Computed values

Formula, System, Functional, a-axis length [Å], b [Å], Average nearest-neighbor distance [Å], Vertical height h between the lowest and highest atoms [Å]
ordered W0.8Mo0.2, "slab model of the (100) surface, around 13 Å thick, {211} surface in the parent cubic setting", DFT (PBEsol), 2.723, 4.459, 2.622, 11.20